Crystal; Functional; Remark; Shortest bond from adsorbate Rh to surface Rh [Å]; Shortest bond from adsorbate C to surface Rh [Å]; Shortest bond from adsorbate H to surface Rh [Å]; Shortest bond from adsorbate P to surface Rh [Å]; Rh-C bond length within the adsorbate [Å]; C-H bond length within the adsorbate [Å]
Rh(CH3)(PF3)2 adsorbed on Rh(211); rev-vdW-DF2; some starts fell apart, so it may be short-lived; 2.66; 2.23; 1.89; 2.25; 2.17; 1.20